NaB3S5 (Pna2_1)
functional: r2SCAN+rVV10
density: 2.13 g/cm³
energy above competing phases: 19 meV/atom
cohesive energy: 4.61 eV/atom

LiBiF4 (I4_1/a)
functional: the RPA on formation and cohesion (on r2SCAN's orbitals)
cohesive energy by the RPA: 3.85 eV per atom
formation energy by the RPA: -2.705 eV per atom

FeRh5Al6 (P-3m1)
functional: r2SCAN
net magnetic moment: 0.03 μB per atom

PrNiO3 (R-3c)
functional: r2SCAN
remark: 4f moments left out
net magnetic moment: 0.20 μB per atom